r2SCAN run on ordered Al0.5In0.5Sb in Amm2 (remark: doubtful: it includes the strain energy of another functional's geometry) finished: enthalpy of mixing ΔH_mix from the Cmcm end members InSb and AlSb = 33.90 meV per atom
PET-OMAD-S (machine-learned potential) run on AlIn2Sb3 in Imm2 finished: enthalpy of mixing ΔH_mix from the Cmcm end members InSb and AlSb = 20.82 meV per atom